Computed values

Formula; Symmetry; Theory; Worst-axis ρ0λ [×10⁻¹⁶ Ω m²]; Spin polarization of the current [%]
B2FeNiO6; R-3; r²SCAN+U; 42.9; 100